First-principles data

When a Zn atom (bonded to 4 O at 1.89 to 2.06 Å) in melt-quenched amorphous InGaZnO4 (quench rate 3 K/ps) (melt-quench model no. 7, without defects) is calculated with r2SCAN with semicore states (remark: such values missed their lab check; a learned potential made the glass; the sign means little, as η is near 1), the quadrupole coupling C_Q of ⁶⁷Zn is -22.2 MHz.